First-principles data

* TmCu2Ge2 [I4/mmm]: r2SCAN meta-GGA resistivity at 300 K (a) 12 μΩ cm, resistivity at 300 K (c) 16 μΩ cm
* Ni5Ir [P-62m]: DFT (PBEsol) resistivity at 300 K (a) 16 μΩ cm, resistivity at 300 K (c) 30 μΩ cm
* epsilon-TiO: r2SCAN meta-GGA resistivity at 300 K (a) 24 μΩ cm, resistivity at 300 K (c) 27 μΩ cm; vs experimental value: TiO (NaCl type, Fm-3m): resistivity 300 μΩ cm (300 K); TiO (α-TiO (NaCl type), Fm-3m): resistivity 281 μΩ cm (298 K, high-temperature phase, quenched from 1100 C)
* MnAu2 [I4/mmm]: DFT (PBEsol) resistivity at 300 K (a) 3.9 μΩ cm, resistivity at 300 K (c) 4.0 μΩ cm
* YTaB4 [P6/mmm]: r2SCAN meta-GGA resistivity at 300 K (a) 6.9 μΩ cm, resistivity at 300 K (c) 14 μΩ cm
* Mn2CoSn3 [Cmmm]: DFT (PBEsol) resistivity at 300 K (a) 47 μΩ cm, resistivity at 300 K (b) 71 μΩ cm, resistivity at 300 K (c) 6.3 μΩ cm
* CaMgAg [Pnma]: r2SCAN meta-GGA resistivity at 300 K (a) 12 μΩ cm, resistivity at 300 K (b) 10 μΩ cm, resistivity at 300 K (c) 15 μΩ cm
* C54-TiSi2: r2SCAN meta-GGA resistivity at 300 K (a) 10 μΩ cm, resistivity at 300 K (b) 12 μΩ cm, resistivity at 300 K (c) 12 μΩ cm; vs experimental value: resistivity 18 μΩ cm (298 K), resistivity 16.9 μΩ cm (orthorhombic)